Computed values

Compound	Theory	Remark	Base-10 logarithm of the doping limit per cm³
550 °C-annealed InP with an AlP content of 15% and magnesium doping of 10^18.3 cm⁻³ (growth conditions: 720 °C, anion share 0.75, 10^−1 bar hydrogen)	HSE (33% exact exchange) defect energies in mass action	in holes, at the solubility limit	17.38
BP, doped with 10^18.87 cm⁻³ Be, grown at 1100 °C with anion share 0.33	VASP (PBEsol with hybrid band edges)	in holes, at the solubility limit	18.90
ZnTe–20% CdTe solid solution with 10^18.9 cm⁻³ Li doping, grown at 950 °C (anion share 1)	VASP (PBEsol with hybrid band edges)	in holes, at the solubility limit	18.53
ZnTe:As ([As] = 10^18.35 cm⁻³, growth temperature 950 °C, anion share 0.25)	our DFT code (r²SCAN)	in holes, at the solubility limit	20.41
as-grown Ge:Ga (Ga concentration 10^19.1 cm⁻³, growth at 900 °C)	VASP (PBEsol with hybrid band edges)	in holes, at the solubility limit	20.67
lithium-doped SnS with a dopant concentration of 10^18.5 cm⁻³, annealed at 250 °C after growth at 350 °C, an anion share of 1 and a hydrogen partial pressure of 10^−2 bar	our DFT code (r²SCAN)	hydrogen from H2 or its compound with the anion, whichever gives it the lower chemical potential; in holes, at the solubility limit	20.27
GaAs:Be ([Be] = 10^16.91 cm⁻³, growth temperature 650 °C, anion share 0.1)	HSE (33% exact exchange) defect energies in mass action	in holes, at the solubility limit	18.54
WS2, doped with 10^20.1 cm⁻³ Nb, grown at 1100 °C with anion share 0.8	HSE06 defect energies with mass action	in holes, at the solubility limit	20.66
magnesium-doped GaP with a dopant concentration of 10^17.7 cm⁻³, annealed at 500 °C after growth at 700 °C, an anion share of 0.2 and a hydrogen partial pressure of 10^−2 bar	VASP (PBEsol with hybrid band edges)	in holes, at the solubility limit	16.90
GaSb–20% GaAs solid solution with 10^18.2 cm⁻³ Zn doping, grown at 450 °C (anion share 0.3)	VASP (PBEsol with hybrid band edges)	in holes, at the solubility limit	19.71
4H-SiC, doped with 10^18.5 cm⁻³ B, grown at 1500 °C with anion share 1	our DFT code (r²SCAN)	in holes, at the solubility limit	18.01
zinc-doped GaSb with a dopant concentration of 10^19.3 cm⁻³, annealed at 350 °C after growth at 700 °C, an anion share of 0.6 and a hydrogen partial pressure of 10^−3 bar	VASP (PBEsol with hybrid band edges)	in holes, at the solubility limit	20.36
ZnTe:Li ([Li] = 10^18 cm⁻³, growth temperature 925 °C, anion share 1)	VASP (PBEsol with hybrid band edges)	in holes, at the solubility limit	18.77
ZnSe–11% ZnTe solid solution with 10^17.3 cm⁻³ As doping, grown at 800 °C (anion share 0.5)	VASP (PBEsol with hybrid band edges)	in holes, at the solubility limit	12.35
magnesium-doped GaAs with a dopant concentration of 10^17.3 cm⁻³, annealed at 600 °C after growth at 1000 °C, an anion share of 0.37 and a hydrogen partial pressure of 10^−4 bar	VASP (PBEsol)	in holes, at the solubility limit	19.90
CuAlO2, doped with 10^16.6 cm⁻³ Mg, grown at 1080 °C with anion share 0.6 and copper share 1	VASP (PBEsol)	in holes, at the solubility limit	20.70